Calculated properties

When the splitting of surface-bound CH$_3$OH into surface-bound CH$_3$O and H on the rhodium (111) surface already carrying 1.9 cyclopentadienyl ligands per square nanometer (surface cell area 1.57 nm²) is calculated with RPBE//rev-vdW-DF2 (remark: it binds differently on the clean surface; the clean surface's cell may differ in width), the transition-state energy relative to that on the clean surface, both referenced to the gas phase is 0.04 eV.

When the reaction HCOOH* → HCO* + OH* on Ir(111) precovered with 2.5 Me-amd per nm² (1.61 nm² cell, Me-amd: N,N'-dimethylacetamidinate) is calculated with r2SCAN+rVV10//rev-vdW-DF2 (remark: the same calculation in rev-vdW-DF2 missed its lab check on clean surfaces' barriers; it binds differently on the clean surface; the clean surface's cell may differ in width), the transition-state energy relative to that on the clean surface, both referenced to the gas phase is -0.09 eV.

When the loss of one H atom from adsorbed HCOOH to the Mo(321) surface, leaving HCOO* and H*, at a C$_6$H$_6$ precoverage of 1.2 per nm² (surface cell area 1.67 nm²) is calculated with r2SCAN+rVV10//rev-vdW-DF2 (remark: the same calculation in rev-vdW-DF2 missed its lab check on clean surfaces' barriers; the clean surface's cell may differ in width), the transition-state energy relative to that on the clean surface, both referenced to the gas phase is -0.15 eV.

When the loss of one H atom from adsorbed CH$_3$CH$_2$OH to the Ru(0001) surface, leaving CH$_2$CH$_2$OH* and H*, at a CH$_2$CHCHCH$_2$ precoverage of 2.0 per nm² (surface cell area 1.02 nm²) is calculated with rev-vdW-DF2 (remark: this method missed its lab check on clean surfaces' barriers; it binds differently on the clean surface), the transition-state energy relative to that on the clean surface, both referenced to the gas phase is 0.41 eV.

When WCl$_6$* → WCl$_5$* + Cl* over Si-terminated tetragonal WSi$_2$(112) in the presence of 3.2 N(CH$_3$)$_2$ per nm² (surface cell area 1.24 nm²) is calculated with optB88-vdW//rev-vdW-DF2 (remark: the same calculation in rev-vdW-DF2 missed its lab check on clean surfaces' barriers), the transition-state energy relative to that on the clean surface, both referenced to the gas phase is 0.05 eV.

When the reaction MoH2Cp2* → MoHCp2* + H* on Si-terminated tetragonal MoSi2(112) precovered with 6.1 Cl per nm² (surface cell area 1.65 nm²) is calculated with r2SCAN+rVV10//rev-vdW-DF2 (remark: the same calculation in rev-vdW-DF2 missed its lab check on clean surfaces' barriers; the surface itself rearranges; the layer rearranges into a higher form than its reference, and a lower one may exist; the search may have missed a lower arrangement of the layer; may include a further rebuilding of the surface; getting through the layer probably has a higher barrier; it binds differently on the clean surface), the transition-state energy relative to that on the clean surface, both referenced to the gas phase is 0.44 eV.

When the elementary step SiH$_3$N(CH$_3$)$_2$* ⟶ N(CH$_3$)$_2$* + SiH$_3$* on TaSi$_2$(10-12) (Si termination) precovered with 7.9 CH$_3$/nm² (surface cell area 1.53 nm²) is calculated with optB88-vdW//rev-vdW-DF2 (remark: the same calculation in rev-vdW-DF2 missed its lab check on clean surfaces' barriers; the layer has a lower arrangement that the search missed; the saddle has no imaginary mode on a rigid slab; the surface itself rearranges; the layer rearranges into a higher form than its reference, and a lower one may exist; it binds differently on the clean surface), the transition-state energy relative to that on the clean surface, both referenced to the gas phase is 2.14 eV.

When the reaction Si2H6* → 2 SiH3* on Ni/Si-terminated NiSi(111) precovered with 1.3 iPr-amd per nm² (1.54 nm² cell, iPr-amd: N,N'-diisopropylacetamidinate) is calculated with RPBE//rev-vdW-DF2 (remark: it binds differently on the clean surface; the clean surface's cell may differ in width), the transition-state energy relative to that on the clean surface, both referenced to the gas phase is 0.43 eV.

When the reaction IrF6* → IrF5* + F* on Si-terminated IrSi(011) (axes b < a < c) precovered with 7.6 CH3 per nm² (1.57 nm² cell) is calculated with rev-vdW-DF2 (remark: this method missed its lab check on clean surfaces' barriers; the layer rearranges into a higher form than its reference, and a lower one may exist; the clean surface's value is doubtful), the transition-state energy relative to that on the clean surface, both referenced to the gas phase is 1.46 eV.